Computed values

When SnSbTe3 in P21/m (on the lattice of GeSbTe3) is calculated with r2SCAN+rVV10 (remark: doubtful), the density of states within about 0.2 eV of the Fermi level is 0.404 states/eV per atom.